First-principles data

α-cristobalite SiO2(101) with 4.9 single silanols per nm², band of the Si-O stretch of O bonded to Hf and Si (mixed with the Hf-O stretch of O bonded to Hf and Si; one mode per cell) at the reacting site before the step O-HfCl2(OH)* + H2O → O-HfCl(OH)2* + HCl (earlier: HfCl4 binds at O-H and loses Cl as HCl, then H2O replaces the grafted group's Cl with OH, releasing HCl), 1.6 nm² cell
functional: rev-vdW-DF2
remark: not checked against measurements
IR intensity per cell with the field normal to the surface: 200 km/mol

bare Ir(111), ordered monolayer of the carboxylic acid C7H6O2 (R-COOH → RCOO* + ½ H2, R = phenyl), 3.93 molecules per nm², 2 per cell
functional: rev-vdW-DF2
remark: not checked against measurements
work function Φ of the uncoated substrate: 5.79 eV